DFT results

Crystal & Symmetry & Case & Functional & Remark & Result \\
\hline
Ge & No. 227 & ordered alloy with Sn substituting for 1 of 8 Ge atoms, electrically neutral P-43m cell of Ge7Sn, shear loading along [11-2] on (111), fully relaxed apart from the imposed shear & RPBE & - & true (Cauchy) shear stress when sheared by 21% 4.15 GPa; true (Cauchy) shear stress when sheared by 24.5% 4.16 GPa; true (Cauchy) shear stress when sheared by 28% 4.14 GPa; true (Cauchy) shear stress when sheared by 31.5% 4.06 GPa \\
RuSi & No. 221 & shear plane (110), shear direction [001], remaining stresses zero & GGA-PBEsol & past the first instability in r2SCAN & true (Cauchy) shear stress when sheared by 14% 12.7 GPa; true (Cauchy) shear stress when sheared by 17.5% 14.9 GPa; true (Cauchy) shear stress when sheared by 21% 16.3 GPa; true (Cauchy) shear stress when sheared by 24.5% 17.0 GPa; true (Cauchy) shear stress when sheared by 28% 17.2 GPa; true (Cauchy) shear stress when sheared by 31.5% 17.1 GPa \\
BN & P63/mmc & layered hexagonal structure, in shear on (10-10) along [-12-10], other stresses relaxed & r2SCAN+rVV10 & - & true (Cauchy) shear stress when sheared by 1.4% 5.10 GPa \\
SiC & No. 186 & 6H, (10-10)[-12-10] shear, all other stress components relaxed & r²SCAN & - & true (Cauchy) shear stress when sheared by 1.4% 2.90 GPa; true (Cauchy) shear stress when sheared by 3.5% 7.22 GPa; true (Cauchy) shear stress when sheared by 7% 14.2 GPa; true (Cauchy) shear stress when sheared by 10.5% 20.6 GPa; true (Cauchy) shear stress when sheared by 14% 26.2 GPa; true (Cauchy) shear stress when sheared by 17.5% 31.0 GPa \\
CuZn & Pm-3m & in shear on (112) along [-1-11], other stresses relaxed & GGA-PBEsol & so low a stress is rough, and there may be a later peak & true (Cauchy) shear stress when sheared by 10.5% 0.11 GPa \\
ZrC & No. 225 & shear plane (001), shear direction [110], remaining stresses zero & RPBE & - & true (Cauchy) shear stress when sheared by 21% 24.8 GPa; true (Cauchy) shear stress when sheared by 24.5% 25.9 GPa; true (Cauchy) shear stress when sheared by 28% 25.8 GPa; true (Cauchy) shear stress when sheared by 31.5% 24.8 GPa \\
BAs & No. 216 & shear plane (111), shear direction [1-10], remaining stresses zero & RPBE & - & true (Cauchy) shear stress when sheared by 21% 18.0 GPa; true (Cauchy) shear stress when sheared by 24.5% 19.3 GPa; true (Cauchy) shear stress when sheared by 28% 20.0 GPa; true (Cauchy) shear stress when sheared by 29.8% 20.0 GPa; true (Cauchy) shear stress when sheared by 31.5% 20.0 GPa; true (Cauchy) shear stress when sheared by 35% 19.4 GPa \\
AlN & P63mc & ordered alloy with C on 1 of 8 Al sites, wurtzite structure, neutral Al7CN8 cell of symmetry Cm, in shear on (10-10) along [-12-10], other stresses relaxed & RPBE & the cell distorts with no load, and only one orientation of that was followed & true (Cauchy) shear stress when sheared by 18.8% 12.7 GPa; true (Cauchy) shear stress when sheared by 21% 12.3 GPa; true (Cauchy) shear stress when sheared by 24.5% 3.72 GPa \\
HfC & Fm-3m & in shear on (111) along [11-2], other stresses relaxed & GGA-PBEsol & past the first instability in r2SCAN & true (Cauchy) shear stress when sheared by 21% 40.4 GPa; true (Cauchy) shear stress when sheared by 24.5% 45.1 GPa; true (Cauchy) shear stress when sheared by 28% 49.3 GPa; true (Cauchy) shear stress when sheared by 31.5% 52.4 GPa; true (Cauchy) shear stress when sheared by 35% 54.8 GPa; true (Cauchy) shear stress when sheared by 38.5% 55.8 GPa \\